Calculated properties

When a surface Ru atom (bonded to 9 Ru, and to O and C of the adsorbate; level with the adsorbate-free surface's top heavy atom) beside reacted W(CO)6 (split into C5O5W (on Ru) and CO (on Ru)) on uncovered (0001) face of ruthenium (coverage 0.99 per nm²) is calculated with r2SCAN+rVV10 (remark: other products may be lower), the shortest Ru-Ru bond distance is 2.57 angstrom, the Ru-Ru bond length (max) is 2.77 angstrom, the Ru–O(ads) bond length is 2.16 angstrom and the Ru–C(ads) bond length is 2.29 angstrom.